DFT results

PET-OMat-S (machine-learned potential) gives InAl4NAs4 (R3m) a formation energy of -0.32 eV per atom.
SevenNet-l3i5 (machine-learned potential) predicts that manganese silicon nitride (MnSiN2) (P63/mmc) (remark: not the ground state; doubtful: it relaxed to a cell whose proportions differ from the given one's by over 8%) has a formation energy of -0.10 eV per atom.
DFT-PBEsol gives NbMoSiC3 (P3m1) (P3m1 order with 36% unlike pairs) a formation energy of 0.23 eV per atom.
DFT-r2SCAN gives CrPt6Sb (P4/mmm) a formation energy of -0.25 eV per atom.
DFT-r2SCAN predicts that AgCu2 (Cmcm) has a formation energy of 0.11 eV per atom.
DFT (LDA) predicts that Ga6AlN2Sb5 (Cm) (remark: doubtful: it includes the strain energy of another functional's geometry) has a formation energy of -0.08 eV per atom.
DFT-HSE06 gives Ba4La4Sb3As (Amm2) (remark: doubtful: it includes the strain energy of another functional's geometry) a formation energy of -1.02 eV per atom.
DFT-HSE06 predicts that Mn5Mo2 (I4/mmm) (remark: doubtful) has a formation energy of 0.28 eV per atom.